Calculated properties

Calculations on Br_O in ZnO (zinc oxide) (net charge +1 e) with HSE06 yield an on-site force constant of Br (softest direction) of 8.0 eV/Å², an on-site force constant of Br (intermediate direction) of 8.3 eV/Å² and an on-site force constant of Br (stiffest direction) of 8.3 eV/Å².